Simulation summary

| Compound | Symmetry | Theory | Energy of formation [eV per atom] |
|---|---|---|---|
| YAl2Ge2 | P-3m1 | PBEsol | -0.46 |
| Ruddlesden–Popper Ta2SrK2O7 | - | r2SCAN | -3.01 |